DFT results

compound, symmetry, case, theory, remark, result, measured
trigonal Se, -, [11-20] axis strained uniaxially by -1.5%, PBE+D3(BJ), -, "hole effective mass (harmonic mean over directions) 0.231 m₀; ΔE vs. the undeformed cell 0.456 meV per atom; uniaxial stress (+ tensile, − compressive) -0.371 GPa", "unstrained Se (trigonal, P3121): hole mass = 1.4 m_e (density-of-states)"
Zr3SiO8, P-43m, -, r2SCAN, doubtful, hole effective mass (harmonic mean over directions) 3.035 m₀, -
Cd5ZnTe6, P3m1, (11-20) plane strained biaxially by +1.5%, LDA, -, hole effective mass (harmonic mean over directions) 0.145 m₀; avg. in-plane stress (+ = tension) 1.104 GPa, -
RbMg4ScAs4, P2/m, +2% biaxial strain in the (001) plane, PBE, -, hole effective mass (harmonic mean over directions) 0.227 m₀, -
GeSi2O6, C222, P = 9 GPa, PBEsol, doubtful, hole effective mass (harmonic mean over directions) 2.363 m₀, -
Pb2O3, P21/c, "ε = +3.6% along [100], all other strain components zero", PBEsol, -, "hole effective mass (harmonic mean over directions) 2.713 m₀; ΔE vs. the undeformed cell 7.630 meV per atom; uniaxial stress (+ tensile, − compressive) 4.449 GPa", -
ZrO2, Pca21, "+1% biaxial strain in the (001) plane, other dimensions held", PBE, -, hole effective mass (harmonic mean over directions) 1.880 m₀; ΔE vs. the undeformed cell 3.123 meV per atom; avg. in-plane stress (+ = tension) 4.137 GPa, -
K3TaNb2O9, Cm, -, PBEsol, doubtful, hole effective mass (harmonic mean over directions) 1.533 m₀, -
SnPb3Se2Te2, C2/m, -, PBE, doubtful, hole effective mass (harmonic mean over directions) 0.106 m₀, -
WMoTe4, P-6m2, -, rev-vdW-DF2, doubtful, hole effective mass (harmonic mean over directions) 1.419 m₀, -
Li2HSeCl, Imma, -, PBEsol, -, hole effective mass (harmonic mean over directions) 0.998 m₀; Hill-averaged shear modulus GH 3.52 GPa; aggregate Young's modulus Y (VRH) 9.76 GPa; maximum zone-centre vibrational frequency of the computational cell 2357 1/cm; VRH Poisson's ratio 0.387; polycrystalline P-wave velocity 2.950 km s⁻¹, -
SnGe2SiO8, Pmmm, -, r²SCAN+rVV10, -, hole effective mass (harmonic mean over directions) 1.391 m₀, -
AlB3P4, P-43m, [111] axis strained uniaxially by +3%, PBE, -, hole effective mass (harmonic mean over directions) 0.305 m₀, -
Li2PdP2O7, Imma, [100] axis strained uniaxially by +2.25%, PBE, doubtful, hole effective mass (harmonic mean over directions) 1.492 m₀, -
anatase TiO2, I41/amd, (100) plane strained biaxially by -1.6%, LDA+U, -, hole effective mass (harmonic mean over directions) 1.429 m₀, "unstrained TiO2 (anatase, I41/amd): hole mass = 0.8 m_e"
HfTiO4, C2/m, -, PBEsol, doubtful, hole effective mass (harmonic mean over directions) 2.528 m₀, -
Mg2TiGeO6, R3, -, SCAN, -, hole effective mass (harmonic mean over directions) 1.575 m₀, -
SbNbC2, -, "sheet, +2.4% uniaxial strain in its plane, at right angles to a shortest lattice vector", LDA, -, hole effective mass (harmonic mean over directions) 0.672 m₀, -
GaAlN2, P3m1, "ε_biax = +1.6% in the (0001) plane, all other strains zero", GLLB-SC, -, hole effective mass (harmonic mean over directions) 0.799 m₀, -
MgPb2Zn3Se6, P31m, -, LDA, -, hole effective mass (harmonic mean over directions) 0.440 m₀, -
NaAgBr2, P3m1, at the lattice parameters of NaAgCl2, PBE, -, hole effective mass (harmonic mean over directions) 0.965 m₀, -
FePI, Pmn21, -, r2SCAN, -, hole effective mass (harmonic mean over directions) 0.635 m₀, -
4H-SnS2, -, -, optB86b-vdW, -, hole effective mass (harmonic mean over directions) 1.415 m₀, -
MoW3Se8, -, "sheet, on the lattice of MoW3S8", LAK, -, hole effective mass (harmonic mean over directions) 0.531 m₀, -